Simulation summary

Task: estimate the DFT-PBEsol result for Cs$_{2}$PtClF$_{5}$ (I4mm) (remark: doubtful: the cell and its end members may not have kept one structure).
Answer: E$_{mix}$ (ref. Cs$_{2}$PtF$_{6}$ and Cs$_{2}$PtCl$_{6}$, both Fm-3m) 17.01 meV/atom